| compound | case | functional | remark | electron energy at the ionization cross section maximum [eV] |
|---|---|---|---|---|
| gaseous SiBr4 | name: silicon tetrabromide | binary-encounter-Bethe (BEB) theory on G0W0 levels//ωB97X-D3(BJ) | not checked against measurements | 61 |